Computed values

| Compound | Symmetry | Theory | Mean atomic volume [Å³/atom] |
|---|---|---|---|
| YScCu | P4/nmm, #129 | r2SCAN | 22.7 |